Simulation summary

At the transition-state theory on optB88-vdW//r2SCAN+rVV10 level, the reaction MoCl5 → MoCl4* + Cl* at a full inhibitor layer of trimethylamine (bound by NMe3 → C3H8N* + ½ H2; 3.4 per nm²), less one molecule per cell, on clean (110) facet of W (1.48 nm² cell, gas at 10 Pa) (remark: not checked against measurements; an unconfirmed saddle; other bonds change too; with estimated vibrations) shows a base-10 logarithm of the reverse rate coefficient in s⁻¹ at 400 °C of 3.6.